Simulation summary

With HISS, we obtain for the (101) surface plane of PdFeOTe (space group P4/nmm) (7.0 Å slab) a total magnetic moment per atom of 1.08 μB/atom.

With HSE12, we obtain for the (111) surface of Sc6Sn2N (space group Fm-3m) (15.4 Å film) (remark: doubtful: it includes the strain energy of another functional's geometry) a surface energy σ of 1.09 J/m^2.

Calculations on the (001) surface of Fe5Co6Al (space group Immm) (17.9 Å film) with HSE06 (remark: doubtful: it includes the strain energy of another functional's geometry) yield a surface energy σ of 2.81 J/m^2.

Calculations on Ir2Ni8Zn (space group C2/m) with PBEsol yield an electronic density of states near the Fermi level (within about 0.4 eV) of 1.524 states/eV per atom.